With optB88-vdW//r²SCAN+rVV10, we obtain for the reaction MoF5* + H2 → MoHF4* + HF on methylated amorphous SiO2 (a model of SiOCH), with 2.8 Si-CH3 and 1.4 OH per nm², carrying the product of O-H* + MoF6 → O-MoF5* + HF (1.45 nm² cell) (remark: not checked against measurements; one patch of a glass that a learned potential made; the slab may have a lower form) an activation energy from the adsorbed state of 1.71 eV, a transition-state level, with the zero of energy at the separated reactants of 1.56 eV, a reaction energy from the separated reactants to the adsorbed products of 0.92 eV, an energy of the separated products relative to the separated reactants of 1.44 eV and an energy required to desorb the gaseous product of 0.53 eV.